First-principles data

compound  case  functional  aluminum-27 nuclear quadrupole coupling eQV_zz/h [MHz]  spin density integrated over the atom's Voronoi cell [electrons]
wurtzite AlN  Ir at the Al position (IrAl), charge 0, spin 1, about C3v symmetry, nucleus: Al with 4 N at 1.88 to 1.91 Å, 2.96 Å from the atom with the most spin, mean of 3 alike  PBEsol on HSE06 geometries  -2.44  0.003